Simulation summary

With r2SCAN, we obtain for NaC6 (Pmmm) a net moment of 0.0 μB per atom. Calculations on YInO<sub>2</sub> (#160) with HSE06 yield a theoretical least direct gap of 1.86 eV. Calculations on Bi<sub>2</sub>Te (#164) with r2SCAN+D4 yield a bulk modulus of 35 GPa. Calculations on Na<sub>3</sub>HTe (#194) with strained cells' stresses (r2SCAN) yield a longitudinal modulus, as AMSET was given it of 46 GPa. With HSE06, we obtain for RaSrCu4O8 (Cmmm) a volume of 15 Å³ per atom. Calculations on Na2Ni2Co3AlO12 (C2/m) with r2SCAN yield an energy of formation of -1.5 eV per atom. With r2SCAN+DMFT at 600 K with a fixed double counting, paramagnetic, with an assumed rate for phonons, we obtain for MnGe<sub>5</sub>Te<sub>6</sub>Se (#160) (double counting: fixed, bands: r2scan, kelvin: 600) (remark: with mostly assumed scattering) a resistivity at 600 K by DMFT of 188 μΩ cm and a Seebeck coefficient at 600 K by DMFT of 27 μV/K. Calculations on Hg<sub>3</sub>Cd<sub>2</sub>ZnP<sub>12</sub> (#20) with r2SCAN+rVV10 yield a shear modulus of 26 GPa and a Young's modulus of 65 GPa. With r2SCAN, we obtain for CuNb<sub>3</sub>O<sub>8</sub> (#72) a bulk modulus of 196 GPa. With r2SCAN, we obtain for the (11-22) surface of KTaS2 (P63/mmc) a surface energy of 0.6 J/m². With r2SCAN with spin-orbit coupling, we obtain for chalcopyrite CdGeAs<sub>2</sub> a band gap by r2SCAN with spin-orbit coupling of 0.13 eV. Calculations on MnTi<sub>2</sub>GeO<sub>6</sub> (#146) with r2SCAN+U yield a theoretical least direct gap of 1.78 eV and a theoretical band gap with spin-orbit coupling of 1.65 eV. With r2SCAN, we obtain for a (105) slab of V<sub>2</sub>Mo<sub>3</sub>H (#119) a surface energy of 2.7 J/m². Calculations on CdGa2SiP4 (P-42m) with r2SCAN yield a density of 4.03 g/cm³, an energy above competing phases of 72 meV/atom and a cohesive energy of 3.46 eV/atom. With r2SCAN+rVV10, we obtain for the (001) surface of Ta2W3GeSi9 (I4mm) a surface energy of 2.1 J/m². With HSE06, we obtain for 2H-MoSe<sub>2</sub> a theoretical band gap of 1.4 eV. As measured, it has a band gap of 1.06 eV (single crystal, indirect, photocurrent spectroscopy). Calculations on InAl2Sb3 (Cc) with r2SCAN+rVV10 yield a density of 4.80 g/cm³, an energy above competing phases of 1 meV/atom and a cohesive energy of 3.31 eV/atom. Calculations on BaCeP2 (R-3m) with HSE06 yield a theoretical band gap of 1.0 eV. Calculations on CdTe (P6422) with r2SCAN+rVV10 yield an energy of formation of -0.4 eV per atom. Experimentally, CdTe (F-43m) has a formation enthalpy of -92.5 kJ/mol (single crystal, 298 K). With r2SCAN, we obtain for Na<sub>2</sub>MgTe<sub>2</sub> (#36) a theoretical band gap of 2.8 eV. With r2SCAN, we obtain for ZnHf2Zr3Ta2O16 (P-1) a net moment of 0.0 μB per atom. With r2SCAN, we obtain for Mn<sub>4</sub>Fe<sub>3</sub>Co<sub>8</sub>Ge (#221) a largest atomic moment of 3.16 μB, a magnetisation of 2.04 T, a size of the spin polarisation at Fermi level of 56 % and a lead of parallel spins over the best other order of 64 meV per magnetic atom. Calculations on a (11-1) slab of Fr<sub>2</sub>GeO<sub>3</sub> (#12) with r2SCAN yield an ionization potential of 4.1 eV. Calculations on spinel CaCr<sub>2</sub>O<sub>4</sub> (temperature: 600) with Boltzmann equation in r2SCAN+U yield a mean width of the phonons, as a share of their frequency, at 600 K by the Boltzmann equation in r2SCAN+U of 2.00 % and a share of the lattice thermal conductivity that is tunnelling between modes at 600 K by the Boltzmann equation in r2SCAN+U of 10.34 %. With PBEsol, we obtain for a (310) slab of BaPd<sub>5</sub>Sb<sub>4</sub> (#82) a work function of 4.1 eV. Calculations on CsKAs (#166) with r2SCAN yield a net moment of 0.0 μB per atom. With r2SCAN, we obtain for Nb<sub>2</sub>Mo<sub>4</sub>O<sub>17</sub> (#2) a net moment of 0.0 μB per atom. Calculations on a (100) slab of WTc<sub>4</sub>Si<sub>3</sub> (#140) with r2SCAN yield a work function of 4.5 eV. With r2SCAN, we obtain for Cs<sub>2</sub>CuVTe<sub>3</sub>S (#29) an energy of formation of -0.9 eV per atom. With Slack's formula on r2SCAN's elastic constants, we obtain for K<sub>6</sub>NaCaSc(CN<sub>2</sub>)<sub>6</sub> (#160) a lattice thermal conductivity at 300 K by Slack's formula of 0.4 W/(m K). With r2SCAN+rVV10, we obtain for NaMoO2(BrO4) (P21212) a density of 4.10 g/cm³, an energy above competing phases of 196 meV/atom and a cohesive energy of 4.04 eV/atom. Calculations on TiSiTe (#139) with Ziman's formula (on r2SCAN's electron-phonon coupling, with PBEsol's spin-orbit correction) yield a rise of the phonon-limited resistivity with temperature at 300 K in r2SCAN, with any correction for spin-orbit coupling of 0.394 % per K.